{"compound": "(110)-oriented C49 titanium disilicide surface", "system": "thickness t = 6.8 Å", "method": "HSE06", "remark": "doubtful", "mean density of states in a window of roughly ±0.2 eV centred on E_F [states/eV per atom]": 0.348}
{"compound": "NbPt₂", "system": "thin film exposing the (110) face, approx. thickness 10 Å, Hf instead of the outermost Nb", "method": "GAM", "work function φ [eV]": 4.32}
{"compound": "(010)-oriented Ti₆VRh₅ surface", "space_group": "Cmmm", "system": "thickness t = 19.3 Å", "method": "r2SCAN+SOC", "mean density of states in a window of roughly ±0.2 eV centred on E_F [states/eV per atom]": 0.734}
{"compound": "ZrTi2Si2", "space_group": "P4/mbm", "method": "SG4", "formation energy [eV/atom]": -0.88}